Calculated properties

- Ba$_2$Sc$_2$(B$_2$O$_5$)(BO$_3$)$_2$ [#14]: r2SCAN with spin-orbit coupling, ΔSCF scaled to measurement photon energy of the A-band absorption of divalent lead 4.86 eV